rev-vdW-DF2 gives W2MoS2Se4 [P3m1] a formation energy of -0.7 eV per atom. WC predicts that BeMg3Se2Te2 [Pmm2] (remark: doubtful: it includes the strain energy of another functional's geometry) has a formation energy of -0.9 eV per atom. SevenNet-l3i5 (machine-learned potential) gives CdZn5Ga4 [R-3m] a formation energy of 0.1 eV per atom. PBEsol gives Mn3Fe2Ni2 [Imm2] (remark: doubtful) a formation energy of 0.0 eV per atom. MACE-MPA-0 (machine-learned potential) predicts that Sc2Zn [I4/mmm] has a formation energy of -0.2 eV per atom. r2SCAN predicts that Rb2Sc2P2S [I4/mmm] has a formation energy of -1.2 eV per atom. LAK predicts that Hg4As3P5 [P1] (remark: doubtful: it includes the strain energy of another functional's geometry) has a formation energy of 0.2 eV per atom. PBEsol gives Cs2VI5Br [I4mm] (remark: doubtful: it relaxed to a cell whose proportions differ from the given one's by over 8%) a formation energy of -1.2 eV per atom. HSE06 predicts that Mg2LaInSi [I4mm] (remark: doubtful: it includes the strain energy of another functional's geometry) has a formation energy of -0.4 eV per atom. rev-vdW-DF2 gives Cu3NO4 [P-3m1] a formation energy of -0.2 eV per atom. r2SCAN+D3(BJ) predicts that Cd2InSbO6 [R3] (remark: doubtful: it includes the strain energy of another functional's geometry) has a formation energy of -1.6 eV per atom. PET-OMat-S (machine-learned potential) predicts that NiZnAs [P4/nmm] has a formation energy of -0.2 eV per atom. PBEsol+D3(BJ) gives K3AlF6 [R-3] a formation energy of -3.4 eV per atom. Experiment gives K3AlF6 (tetragonal, I41/a) a formation enthalpy of -3326.3 kJ/mol, or -3.4475 eV/atom (298 K). HSE06 predicts that Ba4Hf3Se10 [I4/mmm] has a formation energy of -1.9 eV per atom. HSE06 gives TiTa4Cr5 [P4/mmm] (remark: doubtful: it includes the strain energy of another functional's geometry) a formation energy of 0.5 eV per atom. r2SCAN predicts that Ca2PtO4 [Cmmm] has a formation energy of -2.2 eV per atom. vdW-DF-cx gives ZnHg2STe2 [P3m1] a formation energy of -0.2 eV per atom. r2SCAN+rVV10 predicts that MnBSi [P21/m] (remark: doubtful: it includes the strain energy of another functional's geometry) has a formation energy of -0.3 eV per atom. LDA gives Ge6H12N3OP [R3m] (remark: doubtful: it includes the strain energy of another functional's geometry) a formation energy of -0.1 eV per atom. r2SCAN gives TiMo2Ge2 [P4/mbm] a formation energy of -0.2 eV per atom. PET-OMat-S (machine-learned potential) gives Zr2CoSi2 [Immm] a formation energy of -0.9 eV per atom. PBEsol gives LaDyNi4Ga2 [P-6m2] a formation energy of -0.5 eV per atom. r2SCAN predicts that MgPbS2 [Pmc21] has a formation energy of -1.1 eV per atom. LDA gives Cd2Be4Se3Te3 [P3m1] (remark: doubtful: it includes the strain energy of another functional's geometry) a formation energy of -0.4 eV per atom.